Relaxed structures from a DFT study of Ru on Nb's site at the 1/2⟨111⟩ edge dislocation in Nb (Im-3m)

They can include metastable forms and reference structures, such as a clean host or a free molecule. Learned potentials proposed many of the starting structures, and made any amorphous part.

The defect in the dipole's cell (Nb413Ru), relaxed in PBEsol with the first 233 atoms held:
414
Lattice="32.6508 0 0 0.5205 27.8185 -2.6723 0 0 8.0168" pbc="T T T"
Nb 3.41 17.716 -1.375
Nb 6.192 17.789 -1.361
Nb 11.954 26.943 -1.353
Nb 9.033 27.004 -1.351
Nb 8.995 17.804 -1.336
Nb 3.279 22.367 -1.34
Nb 6.155 22.422 -1.344
Nb 9.017 22.437 -1.348
Nb 32.827 26.71 -1.335
Nb 3.171 26.859 -1.346
Nb 6.121 26.969 -1.348
Nb 3.302 5.685 -0.053
Nb 6.39 5.885 -0.086
Nb 30.233 0.993 -0.014
Nb 0.581 1.146 -0.026
Nb 15.481 1.141 0.003
Nb 3.584 1.307 -0.032
Nb 12.477 1.31 0.004
Nb 6.557 1.438 -0.029
Nb 9.505 1.443 -0.002
Nb 21.5 5.403 -0.008
Nb 24.36 5.384 -0.013
Nb 27.224 5.407 -0.016
Nb 18.624 5.462 0.002
Nb 30.104 5.469 -0.021
Nb 0.351 5.561 -0.037
Nb 15.724 5.557 0.021
Nb 12.765 5.692 0.037
Nb 29.946 10.129 0.016
Nb 32.67 10.267 0.012
Nb 2.693 10.448 0
Nb 13.425 10.468 -0.014
Nb 5.356 10.669 -0.003
Nb 10.761 10.688 -0.009
Nb 8.059 10.792 -0.005
Nb 2.559 15.285 -0.034
Nb 5.293 15.411 -0.029
Nb 10.831 15.423 0.014
Nb 8.061 15.461 -0.008
Nb 2.405 20.04 -0.023
Nb 5.227 20.105 -0.019
Nb 8.063 20.132 -0.009
Nb 10.899 20.116 -0.001
Nb 2.25 24.59 0.007
Nb 5.172 24.683 -0.001
Nb 8.065 24.728 -0.011
Nb 10.952 24.707 -0.021
Nb 9.659 5.895 0.06
Nb 4.67 8.166 1.25
Nb 7.227 8.385 1.241
Nb 20.5 3.145 1.339
Nb 23.394 3.094 1.328
Nb 26.281 3.11 1.319
Nb 17.57 3.249 1.349
Nb 29.187 3.184 1.31
Nb 32.135 3.3 1.299
Nb 2.482 3.455 1.286
Nb 5.515 3.633 1.29
Nb 8.533 3.694 1.328
Nb 20.587 7.726 1.312
Nb 23.418 7.691 1.316
Nb 26.255 7.699 1.328
Nb 29.085 7.746 1.334
Nb 17.778 7.8 1.318
Nb 31.895 7.833 1.331
Nb 15.009 7.916 1.344
Nb 2.006 7.959 1.305
Nb 1.711 12.812 1.332
Nb 4.395 12.996 1.317
Nb 12.624 12.958 1.338
Nb 7.131 13.103 1.322
Nb 9.905 13.091 1.343
Nb 1.579 17.634 1.296
Nb 4.333 17.747 1.3
Nb 7.125 17.8 1.319
Nb 9.928 17.796 1.343
Nb 1.353 22.313 1.34
Nb 4.239 22.39 1.33
Nb 7.11 22.431 1.327
Nb 9.97 22.432 1.323
Nb 1.178 26.762 1.334
Nb 4.16 26.903 1.324
Nb 12.938 26.906 1.319
Nb 7.095 26.991 1.324
Nb 10.002 26.994 1.32
Nb 14.587 3.4 1.363
Nb 11.556 3.588 1.361
Nb 12.324 8.103 1.392
Nb 9.76 8.363 1.449
Nb 1.583 1.199 2.643
Nb 4.579 1.356 2.639
Nb 7.54 1.46 2.65
Nb 31.067 5.497 2.647
Nb 1.327 5.598 2.631
Nb 4.307 5.744 2.611
Nb 7.445 5.911 2.619
Nb 0.761 15.171 2.644
Nb 3.465 15.334 2.638
Nb 6.213 15.436 2.649
Nb 3.344 20.066 2.65
Nb 11.918 24.685 2.648
Nb 31.23 1.042 2.654
Nb 13.477 1.254 2.675
Nb 10.491 1.409 2.674
Nb 19.585 5.438 2.669
Nb 22.454 5.392 2.662
Nb 25.314 5.388 2.658
Nb 28.182 5.424 2.655
Nb 16.697 5.521 2.687
Nb 13.761 5.641 2.702
Nb 10.708 5.841 2.738
Nb 30.86 10.171 2.688
Nb 0.913 10.322 2.68
Nb 14.311 10.4 2.653
Nb 3.578 10.52 2.668
Nb 11.655 10.622 2.663
Nb 6.257 10.727 2.669
Nb 8.96 10.781 2.669
Nb 11.748 15.392 2.689
Nb 8.987 15.458 2.673
Nb 6.172 20.118 2.656
Nb 9.008 20.131 2.667
Nb 32.925 24.504 2.688
Nb 3.228 24.626 2.676
Nb 6.139 24.705 2.668
Nb 9.026 24.729 2.659
Nb 5.519 8.267 3.889
Nb 21.468 3.121 4.008
Nb 24.356 3.092 3.997
Nb 27.246 3.13 3.988
Nb 18.552 3.208 4.018
Nb 30.165 3.218 3.98
Nb 0.478 3.348 3.967
Nb 15.587 3.345 4.031
Nb 3.492 3.516 3.958
Nb 12.568 3.525 4.036
Nb 6.523 3.672 3.973
Nb 9.539 3.677 4.014
Nb 21.529 7.71 3.985
Nb 24.364 7.689 3.992
Nb 27.2 7.711 4.003
Nb 18.711 7.77 3.987
Nb 30.025 7.771 4.008
Nb 0.172 7.871 3.996
Nb 15.926 7.873 4.006
Nb 2.905 8.016 3.965
Nb 13.208 8.029 4.043
Nb 8.07 8.384 3.988
Nb 32.579 12.689 4.011
Nb 2.602 12.876 4
Nb 5.299 13.046 3.986
Nb 8.057 13.111 4.001
Nb 10.819 13.059 4.019
Nb 2.492 17.678 3.969
Nb 5.261 17.772 3.977
Nb 8.06 17.805 4
Nb 10.86 17.782 4.021
Nb 2.317 22.342 4.008
Nb 5.198 22.408 4.001
Nb 8.063 22.436 3.999
Nb 10.923 22.423 3.994
Nb 31.825 26.657 4.012
Nb 2.176 26.812 4.002
Nb 5.144 26.94 3.997
Nb 13.928 26.86 3.991
Nb 8.065 27.003 3.995
Nb 10.976 26.972 3.992
Nb 10.613 8.295 4.126
Nb 29.24 0.946 5.333
Nb 32.231 1.093 5.322
Nb 14.479 1.197 5.348
Nb 2.585 1.254 5.315
Nb 5.571 1.402 5.312
Nb 11.483 1.362 5.349
Nb 8.523 1.462 5.334
Nb 20.543 5.418 5.339
Nb 23.407 5.386 5.333
Nb 26.268 5.395 5.329
Nb 29.142 5.445 5.326
Nb 32.032 5.528 5.313
Nb 2.31 5.639 5.299
Nb 5.342 5.82 5.266
Nb 15.199 10.337 5.321
Nb 1.804 10.383 5.349
Nb 12.541 10.544 5.335
Nb 4.464 10.599 5.34
Nb 9.86 10.743 5.339
Nb 7.158 10.771 5.339
Nb 1.658 15.23 5.313
Nb 4.376 15.377 5.312
Nb 7.136 15.454 5.328
Nb 1.47 20.009 5.324
Nb 4.285 20.088 5.324
Nb 7.117 20.128 5.332
Nb 9.954 20.126 5.343
Nb 4.203 24.656 5.346
Nb 7.102 24.72 5.337
Nb 9.988 24.722 5.328
Nb 17.661 5.49 5.352
Nb 14.746 5.596 5.37
Nb 11.752 5.76 5.393
Nb 8.58 5.912 5.356
Nb 31.768 10.217 5.36
Nb 9.91 15.445 5.353
Nb 1.266 24.55 5.356
Nb 31.147 3.257 6.648
Nb 1.477 3.4 6.634
Nb 4.504 3.579 6.631
Nb 3.794 8.084 6.621
Nb 6.368 8.347 6.551
Nb 22.432 3.104 6.676
Nb 25.318 3.097 6.667
Nb 19.529 3.174 6.687
Nb 28.215 3.155 6.657
Nb 16.581 3.294 6.699
Nb 13.58 3.459 6.709
Nb 10.547 3.64 6.699
Nb 7.53 3.692 6.659
Nb 19.647 7.746 6.658
Nb 22.473 7.699 6.658
Nb 25.31 7.691 6.669
Nb 28.143 7.726 6.677
Nb 16.848 7.834 6.669
Nb 30.961 7.8 6.679
Nb 1.093 7.912 6.66
Nb 14.101 7.968 6.701
Nb 8.903 8.386 6.742
Nb 0.82 12.751 6.68
Nb 3.497 12.938 6.667
Nb 11.725 13.014 6.689
Nb 6.211 13.083 6.66
Nb 8.982 13.107 6.681
Nb 11.458 8.194 6.768
Nb 25.275 17.07 -1.354
Nb 27.966 17.221 -1.356
Nb 30.63 17.423 -1.367
Nb 0.668 17.587 -1.376
Nb 23.838 21.886 -1.399
Nb 20.695 22.046 -1.398
Nb 17.686 22.235 -1.378
Nb 14.762 22.347 -1.364
Nb 11.88 22.413 -1.353
Nb 20.935 26.455 -1.357
Nb 17.939 26.636 -1.361
Nb 14.931 26.808 -1.356
Nb 22.576 17.092 -1.344
Nb 19.897 17.299 -1.348
Nb 17.237 17.505 -1.334
Nb 14.542 17.66 -1.32
Nb 11.787 17.763 -1.319
Nb 27.088 21.986 -1.287
Nb 30.117 22.166 -1.315
Nb 33.041 22.278 -1.328
Nb 23.885 26.348 -1.344
Nb 26.837 26.41 -1.324
Nb 29.823 26.554 -1.327
Nb 21.818 19.507 -0.087
Nb 24.346 0.811 -0.006
Nb 21.438 0.85 -0.001
Nb 27.267 0.871 -0.011
Nb 18.487 0.973 -0.001
Nb 21.577 10.049 -0.039
Nb 24.372 10.02 -0.018
Nb 27.172 10.045 0.004
Nb 18.809 10.137 -0.043
Nb 16.092 10.279 -0.03
Nb 24.39 14.72 -0.022
Nb 21.627 14.781 -0.034
Nb 27.137 14.777 -0.008
Nb 18.915 14.941 -0.024
Nb 29.834 14.934 -0.017
Nb 16.25 15.134 0
Nb 32.513 15.113 -0.027
Nb 13.564 15.305 0.015
Nb 24.348 19.464 0.032
Nb 19.23 19.804 -0.041
Nb 29.529 19.791 0.015
Nb 32.26 19.932 -0.013
Nb 16.503 19.967 -0.015
Nb 13.716 20.066 -0.001
Nb 22.884 24.12 -0.026
Nb 25.899 24.136 0.007
Nb 19.859 24.292 -0.046
Nb 28.927 24.295 0.026
Nb 16.838 24.488 -0.045
Nb 31.935 24.459 0.02
Nb 13.867 24.629 -0.032
Nb 26.908 19.555 0.097
Nb 20.694 12.445 1.291
Nb 23.454 12.376 1.307
Nb 26.225 12.389 1.33
Nb 28.974 12.478 1.343
Nb 17.976 12.586 1.301
Nb 31.681 12.633 1.34
Nb 15.298 12.769 1.318
Nb 23.462 17.079 1.331
Nb 26.163 17.12 1.314
Nb 20.765 17.196 1.317
Nb 28.853 17.3 1.316
Nb 18.12 17.447 1.338
Nb 31.522 17.482 1.303
Nb 15.442 17.613 1.348
Nb 21.753 21.924 1.259
Nb 25.067 21.933 1.347
Nb 18.665 22.18 1.285
Nb 15.721 22.317 1.299
Nb 12.835 22.396 1.316
Nb 21.925 26.4 1.316
Nb 24.867 26.35 1.339
Nb 27.829 26.457 1.349
Nb 18.945 26.569 1.315
Nb 30.827 26.609 1.344
Nb 15.934 26.75 1.316
Nb 12.707 17.736 1.354
Nb 28.137 22.069 1.374
Nb 31.095 22.208 1.354
Nb 22.507 10.035 2.639
Nb 19.727 10.103 2.629
Nb 16.99 10.228 2.636
Nb 22.539 14.747 2.639
Nb 19.818 14.885 2.644
Ru 22.642 19.346 2.577
Nb 20.151 19.725 2.607
Nb 17.421 19.928 2.646
Nb 20.883 24.206 2.623
Nb 17.842 24.426 2.626
Nb 14.85 24.588 2.637
Nb 22.411 0.827 2.671
Nb 25.315 0.822 2.665
Nb 19.479 0.922 2.672
Nb 28.249 0.905 2.663
Nb 16.489 1.08 2.675
Nb 25.306 10.024 2.662
Nb 28.101 10.069 2.682
Nb 25.303 14.734 2.655
Nb 28.038 14.828 2.661
Nb 30.726 14.996 2.65
Nb 17.141 15.075 2.668
Nb 14.463 15.253 2.684
Nb 25.116 19.474 2.736
Nb 27.739 19.66 2.728
Nb 30.414 19.848 2.677
Nb 0.533 19.972 2.654
Nb 14.65 20.04 2.67
Nb 11.841 20.104 2.672
Nb 23.884 24.1 2.661
Nb 26.907 24.182 2.699
Nb 29.935 24.357 2.702
Nb 22.767 21.833 3.862
Nb 19.668 22.126 3.94
Nb 21.61 12.415 3.968
Nb 24.376 12.37 3.988
Nb 27.145 12.409 4.007
Nb 18.88 12.538 3.966
Nb 29.882 12.525 4.015
Nb 16.191 12.708 3.984
Nb 13.518 12.896 4.003
Nb 24.389 17.043 3.985
Nb 21.683 17.171 3.975
Nb 27.073 17.163 3.98
Nb 19.015 17.378 3.998
Nb 29.739 17.362 3.982
Nb 32.42 17.537 3.971
Nb 16.342 17.566 4.015
Nb 13.628 17.7 4.027
Nb 29.132 22.124 4.043
Nb 32.072 22.243 4.023
Nb 16.695 22.278 3.966
Nb 13.797 22.374 3.985
Nb 22.904 26.365 3.994
Nb 25.846 26.371 4.019
Nb 19.945 26.509 3.989
Nb 28.822 26.502 4.02
Nb 16.937 26.694 3.985
Nb 26.068 21.928 4.06
Nb 20.964 19.64 5.228
Nb 23.378 0.813 5.341
Nb 26.288 0.843 5.335
Nb 20.461 0.88 5.345
Nb 17.491 1.022 5.346
Nb 23.438 10.023 5.318
Nb 26.24 10.03 5.342
Nb 20.648 10.073 5.302
Nb 17.895 10.18 5.304
Nb 23.457 14.728 5.321
Nb 26.229 14.741 5.337
Nb 20.718 14.829 5.315
Nb 28.939 14.876 5.331
Nb 18.033 15.01 5.332
Nb 31.619 15.054 5.32
Nb 23.507 19.402 5.269
Nb 18.33 19.871 5.298
Nb 31.338 19.892 5.338
Nb 15.578 20.007 5.338
Nb 12.779 20.088 5.345
Nb 24.882 24.111 5.336
Nb 21.882 24.157 5.303
Nb 18.853 24.362 5.299
Nb 15.844 24.54 5.305
Nb 12.891 24.66 5.316
Nb 29.025 10.096 5.357
Nb 15.359 15.195 5.35
Nb 12.658 15.353 5.362
Nb 26.049 19.481 5.434
Nb 28.632 19.725 5.375
Nb 27.914 24.23 5.374
Nb 30.94 24.408 5.371
Nb 22.53 12.395 6.645
Nb 19.78 12.485 6.636
Nb 25.305 12.37 6.669
Nb 28.063 12.437 6.684
Nb 17.081 12.645 6.65
Nb 30.784 12.575 6.686
Nb 14.408 12.831 6.668

The defect in the dipole's cell (Nb413Ru), relaxed in PBEsol with the first 232 atoms held:
414
Lattice="32.6508 0 0 0.5205 27.8185 -2.6723 0 0 8.0168" pbc="T T T"
Nb 3.41 17.716 -1.375
Nb 6.192 17.789 -1.361
Nb 11.879 22.409 -1.353
Nb 11.954 26.943 -1.353
Nb 9.033 27.004 -1.351
Nb 14.547 17.658 -1.321
Nb 8.995 17.804 -1.336
Nb 11.789 17.762 -1.32
Nb 6.155 22.422 -1.344
Nb 9.017 22.437 -1.348
Nb 3.171 26.859 -1.346
Nb 6.121 26.969 -1.348
Nb 3.302 5.685 -0.053
Nb 6.39 5.885 -0.086
Nb 15.481 1.141 0.003
Nb 3.584 1.307 -0.032
Nb 12.477 1.31 0.004
Nb 6.557 1.438 -0.029
Nb 9.505 1.443 -0.002
Nb 21.5 5.403 -0.008
Nb 27.224 5.407 -0.016
Nb 18.624 5.462 0.002
Nb 30.104 5.469 -0.021
Nb 0.351 5.561 -0.037
Nb 15.724 5.557 0.021
Nb 12.765 5.692 0.037
Nb 21.573 10.046 -0.038
Nb 24.371 10.016 -0.019
Nb 27.172 10.042 0.006
Nb 18.805 10.137 -0.041
Nb 29.946 10.129 0.016
Nb 16.091 10.279 -0.03
Nb 32.67 10.267 0.012
Nb 2.693 10.448 0
Nb 13.425 10.468 -0.014
Nb 5.356 10.669 -0.003
Nb 10.761 10.688 -0.009
Nb 8.059 10.792 -0.005
Nb 2.559 15.285 -0.034
Nb 13.566 15.306 0.016
Nb 5.293 15.411 -0.029
Nb 10.831 15.423 0.014
Nb 8.061 15.461 -0.008
Nb 5.227 20.105 -0.019
Nb 8.063 20.132 -0.009
Nb 10.899 20.116 -0.001
Nb 13.72 20.061 -0.001
Nb 13.863 24.626 -0.031
Nb 5.172 24.683 -0.001
Nb 8.065 24.728 -0.011
Nb 10.952 24.707 -0.021
Nb 9.659 5.895 0.06
Nb 4.67 8.166 1.25
Nb 7.227 8.385 1.241
Nb 17.57 3.249 1.349
Nb 32.135 3.3 1.299
Nb 2.482 3.455 1.286
Nb 5.515 3.633 1.29
Nb 8.533 3.694 1.328
Nb 20.587 7.726 1.312
Nb 23.418 7.691 1.316
Nb 26.255 7.699 1.328
Nb 29.085 7.746 1.334
Nb 17.778 7.8 1.318
Nb 31.895 7.833 1.331
Nb 15.009 7.916 1.344
Nb 2.006 7.959 1.305
Nb 17.977 12.588 1.302
Nb 31.684 12.628 1.341
Nb 1.711 12.812 1.332
Nb 15.299 12.77 1.318
Nb 4.395 12.996 1.317
Nb 12.624 12.958 1.338
Nb 7.131 13.103 1.322
Nb 9.905 13.091 1.343
Nb 4.333 17.747 1.3
Nb 7.125 17.8 1.319
Nb 9.928 17.796 1.343
Nb 4.239 22.39 1.33
Nb 7.11 22.431 1.327
Nb 9.97 22.432 1.323
Nb 12.837 22.391 1.317
Nb 4.16 26.903 1.324
Nb 12.938 26.906 1.319
Nb 7.095 26.991 1.324
Nb 10.002 26.994 1.32
Nb 14.587 3.4 1.363
Nb 11.556 3.588 1.361
Nb 12.324 8.103 1.392
Nb 9.76 8.363 1.449
Nb 12.713 17.734 1.354
Nb 1.583 1.199 2.643
Nb 4.579 1.356 2.639
Nb 7.54 1.46 2.65
Nb 31.067 5.497 2.647
Nb 1.327 5.598 2.631
Nb 4.307 5.744 2.611
Nb 7.445 5.911 2.619
Nb 22.504 10.029 2.639
Nb 19.723 10.1 2.63
Nb 16.988 10.227 2.637
Nb 3.465 15.334 2.638
Nb 6.213 15.436 2.649
Nb 11.918 24.685 2.648
Nb 13.477 1.254 2.675
Nb 10.491 1.409 2.674
Nb 19.585 5.438 2.669
Nb 22.454 5.392 2.662
Nb 28.182 5.424 2.655
Nb 16.697 5.521 2.687
Nb 13.761 5.641 2.702
Nb 10.708 5.841 2.738
Nb 25.306 10.019 2.662
Nb 28.101 10.064 2.683
Nb 30.86 10.171 2.688
Nb 0.913 10.322 2.68
Nb 14.311 10.4 2.653
Nb 3.578 10.52 2.668
Nb 11.655 10.622 2.663
Nb 6.257 10.727 2.669
Nb 8.96 10.781 2.669
Nb 14.467 15.253 2.684
Nb 11.748 15.392 2.689
Nb 8.987 15.458 2.673
Nb 6.172 20.118 2.656
Nb 9.008 20.131 2.667
Nb 11.842 20.102 2.672
Nb 6.139 24.705 2.668
Nb 9.026 24.729 2.659
Nb 5.519 8.267 3.889
Nb 0.478 3.348 3.967
Nb 15.587 3.345 4.031
Nb 3.492 3.516 3.958
Nb 12.568 3.525 4.036
Nb 6.523 3.672 3.973
Nb 9.539 3.677 4.014
Nb 21.529 7.71 3.985
Nb 24.364 7.689 3.992
Nb 27.2 7.711 4.003
Nb 18.711 7.77 3.987
Nb 30.025 7.771 4.008
Nb 0.172 7.871 3.996
Nb 15.926 7.873 4.006
Nb 2.905 8.016 3.965
Nb 13.208 8.029 4.043
Nb 8.07 8.384 3.988
Nb 16.19 12.708 3.986
Nb 32.579 12.689 4.011
Nb 2.602 12.876 4
Nb 13.518 12.897 4.004
Nb 5.299 13.046 3.986
Nb 8.057 13.111 4.001
Nb 10.819 13.059 4.019
Nb 13.632 17.699 4.026
Nb 5.261 17.772 3.977
Nb 8.06 17.805 4
Nb 10.86 17.782 4.021
Nb 5.198 22.408 4.001
Nb 8.063 22.436 3.999
Nb 10.923 22.423 3.994
Nb 13.797 22.369 3.985
Nb 5.144 26.94 3.997
Nb 13.928 26.86 3.991
Nb 8.065 27.003 3.995
Nb 10.976 26.972 3.992
Nb 10.613 8.295 4.126
Nb 14.479 1.197 5.348
Nb 2.585 1.254 5.315
Nb 5.571 1.402 5.312
Nb 11.483 1.362 5.349
Nb 8.523 1.462 5.334
Nb 20.543 5.418 5.339
Nb 26.268 5.395 5.329
Nb 29.142 5.445 5.326
Nb 32.032 5.528 5.313
Nb 2.31 5.639 5.299
Nb 5.342 5.82 5.266
Nb 23.437 10.02 5.318
Nb 26.24 10.027 5.343
Nb 20.645 10.069 5.304
Nb 17.893 10.18 5.306
Nb 15.199 10.337 5.321
Nb 1.804 10.383 5.349
Nb 12.541 10.544 5.335
Nb 4.464 10.599 5.34
Nb 9.86 10.743 5.339
Nb 7.158 10.771 5.339
Nb 1.658 15.23 5.313
Nb 4.376 15.377 5.312
Nb 7.136 15.454 5.328
Nb 4.285 20.088 5.324
Nb 7.117 20.128 5.332
Nb 9.954 20.126 5.343
Nb 12.782 20.083 5.344
Nb 4.203 24.656 5.346
Nb 7.102 24.72 5.337
Nb 9.988 24.722 5.328
Nb 12.888 24.658 5.317
Nb 17.661 5.49 5.352
Nb 14.746 5.596 5.37
Nb 11.752 5.76 5.393
Nb 8.58 5.912 5.356
Nb 29.026 10.093 5.359
Nb 31.768 10.217 5.36
Nb 15.363 15.196 5.351
Nb 9.91 15.445 5.353
Nb 12.66 15.353 5.362
Nb 1.477 3.4 6.634
Nb 4.504 3.579 6.631
Nb 3.794 8.084 6.621
Nb 6.368 8.347 6.551
Nb 16.581 3.294 6.699
Nb 13.58 3.459 6.709
Nb 10.547 3.64 6.699
Nb 7.53 3.692 6.659
Nb 19.647 7.746 6.658
Nb 22.473 7.699 6.658
Nb 25.31 7.691 6.669
Nb 28.143 7.726 6.677
Nb 16.848 7.834 6.669
Nb 30.961 7.8 6.679
Nb 1.093 7.912 6.66
Nb 14.101 7.968 6.701
Nb 8.903 8.386 6.742
Nb 17.082 12.647 6.652
Nb 0.82 12.751 6.68
Nb 14.409 12.833 6.669
Nb 3.497 12.938 6.667
Nb 11.725 13.014 6.689
Nb 6.211 13.083 6.66
Nb 8.982 13.107 6.681
Nb 11.458 8.194 6.768
Nb 22.589 17.102 -1.36
Nb 27.973 17.192 -1.355
Nb 19.909 17.299 -1.357
Nb 30.642 17.413 -1.355
Nb 0.674 17.587 -1.37
Nb 23.808 21.959 -1.379
Nb 20.677 22.07 -1.418
Nb 17.682 22.238 -1.39
Nb 14.761 22.343 -1.368
Nb 20.931 26.478 -1.371
Nb 17.93 26.642 -1.366
Nb 14.927 26.807 -1.357
Nb 25.279 17.089 -1.35
Nb 17.245 17.503 -1.34
Nb 27.006 21.957 -1.253
Nb 30.077 22.16 -1.29
Nb 33.028 22.281 -1.319
Nb 3.276 22.369 -1.338
Nb 23.898 26.364 -1.349
Nb 26.837 26.406 -1.331
Nb 29.814 26.544 -1.325
Nb 32.822 26.706 -1.333
Nb 21.835 19.529 -0.155
Nb 19.237 19.81 -0.067
Nb 19.849 24.305 -0.061
Nb 16.833 24.49 -0.051
Nb 24.352 0.818 -0.01
Nb 21.439 0.862 -0.003
Nb 27.271 0.873 -0.015
Nb 18.482 0.975 -0.004
Nb 30.231 0.988 -0.016
Nb 0.58 1.144 -0.027
Nb 24.36 5.385 -0.013
Nb 24.381 14.736 -0.018
Nb 21.63 14.782 -0.033
Nb 27.13 14.776 -0.006
Nb 18.93 14.945 -0.021
Nb 29.837 14.92 -0.008
Nb 16.255 15.134 -0.001
Nb 32.518 15.11 -0.024
Nb 24.394 19.576 -0.006
Nb 29.538 19.776 0.046
Nb 32.259 19.936 0
Nb 2.403 20.043 -0.02
Nb 16.512 19.963 -0.022
Nb 25.862 24.095 0.039
Nb 22.857 24.163 -0.049
Nb 28.889 24.26 0.039
Nb 31.918 24.447 0.028
Nb 2.245 24.589 0.01
Nb 26.952 19.504 0.113
Nb 21.764 21.972 1.221
Nb 20.501 3.142 1.34
Nb 23.395 3.096 1.329
Nb 26.283 3.11 1.318
Nb 29.19 3.184 1.309
Nb 20.695 12.444 1.295
Nb 23.453 12.375 1.311
Nb 26.218 12.386 1.33
Nb 28.97 12.473 1.345
Nb 23.491 17.093 1.31
Nb 26.175 17.117 1.323
Nb 20.797 17.216 1.32
Nb 28.865 17.261 1.318
Nb 18.134 17.441 1.327
Nb 31.535 17.474 1.313
Nb 1.58 17.635 1.298
Nb 15.453 17.611 1.347
Ru 24.912 22.05 1.33
Nb 18.665 22.19 1.271
Nb 1.351 22.315 1.346
Nb 15.725 22.313 1.295
Nb 21.931 26.41 1.313
Nb 24.873 26.352 1.329
Nb 27.819 26.431 1.341
Nb 18.941 26.577 1.308
Nb 30.811 26.594 1.343
Nb 1.171 26.758 1.334
Nb 15.929 26.752 1.313
Nb 28.012 22.013 1.416
Nb 31.074 22.203 1.369
Nb 22.696 19.454 2.53
Nb 22.543 14.753 2.644
Nb 19.825 14.881 2.645
Nb 0.762 15.17 2.644
Nb 20.13 19.738 2.582
Nb 17.433 19.92 2.637
Nb 23.898 24.078 2.615
Nb 20.868 24.235 2.608
Nb 17.831 24.432 2.615
Nb 14.846 24.586 2.635
Nb 22.417 0.829 2.668
Nb 25.325 0.823 2.657
Nb 19.474 0.926 2.669
Nb 28.252 0.899 2.658
Nb 31.228 1.037 2.654
Nb 16.485 1.082 2.673
Nb 25.314 5.387 2.658
Nb 25.298 14.739 2.658
Nb 28.039 14.812 2.669
Nb 30.733 14.984 2.658
Nb 17.147 15.073 2.665
Nb 25.242 19.575 2.682
Nb 30.44 19.837 2.7
Nb 0.535 19.975 2.663
Nb 14.655 20.035 2.666
Nb 3.343 20.069 2.652
Nb 26.902 24.181 2.705
Nb 29.908 24.332 2.708
Nb 32.912 24.501 2.694
Nb 3.225 24.626 2.678
Nb 27.817 19.576 2.779
Nb 22.767 21.925 3.898
Nb 19.666 22.14 3.928
Nb 21.467 3.118 4.008
Nb 24.355 3.088 3.996
Nb 27.246 3.126 3.986
Nb 18.553 3.205 4.018
Nb 30.164 3.215 3.98
Nb 21.611 12.41 3.97
Nb 24.374 12.368 3.99
Nb 27.138 12.405 4.009
Nb 18.879 12.534 3.97
Nb 29.88 12.517 4.018
Nb 21.693 17.15 3.991
Nb 24.388 17.077 3.984
Nb 27.075 17.137 3.994
Nb 29.755 17.341 3.996
Nb 19.023 17.375 3.994
Nb 32.429 17.532 3.981
Nb 16.353 17.561 4.012
Nb 2.491 17.679 3.969
Nb 25.996 21.964 4.034
Nb 32.05 22.246 4.031
Nb 2.313 22.343 4.012
Nb 16.701 22.277 3.959
Nb 22.909 26.39 3.987
Nb 25.847 26.371 4.007
Nb 19.938 26.524 3.978
Nb 28.819 26.499 4.024
Nb 16.93 26.696 3.981
Nb 31.822 26.655 4.016
Nb 2.172 26.81 4.003
Nb 29.077 22.1 4.054
Nb 23.561 19.467 5.247
Nb 20.995 19.652 5.219
Nb 23.381 0.818 5.341
Nb 26.291 0.838 5.331
Nb 20.46 0.884 5.34
Nb 29.238 0.941 5.329
Nb 17.486 1.026 5.342
Nb 32.23 1.09 5.321
Nb 23.407 5.386 5.332
Nb 23.462 14.734 5.323
Nb 26.216 14.748 5.332
Nb 20.724 14.823 5.312
Nb 28.942 14.859 5.34
Nb 18.039 15.011 5.331
Nb 31.624 15.049 5.325
Nb 18.341 19.872 5.293
Nb 1.465 20.012 5.329
Nb 15.587 20.002 5.331
Nb 24.878 24.127 5.335
Nb 21.877 24.189 5.281
Nb 18.844 24.376 5.283
Nb 15.838 24.54 5.3
Nb 26.079 19.486 5.432
Nb 28.657 19.701 5.419
Nb 31.341 19.893 5.358
Nb 27.88 24.214 5.386
Nb 30.909 24.396 5.379
Nb 1.255 24.546 5.36
Nb 31.147 3.255 6.647
Nb 22.531 12.388 6.649
Nb 19.784 12.484 6.64
Nb 22.43 3.104 6.676
Nb 25.317 3.099 6.664
Nb 19.526 3.174 6.687
Nb 28.214 3.151 6.655
Nb 25.298 12.372 6.668
Nb 28.056 12.434 6.687
Nb 30.783 12.571 6.689
